Computed values

At the HISS level, a near-interface O vacancy with N incorporated in an amorphous Al2O3/bixbyite In2O3(001) stack (site in bixbyite In2O3, depth 4.7 Å, origin at interface 1) (remark: one site in one model; a metastable level in HSE06; the defect moves or rebonds away from this site; includes a wider rearrangement of the stack; the same calculation in HSE06 missed its lab check) shows an E(+4/+3) − E_V in bixbyite In2O3 of 2.16 eV.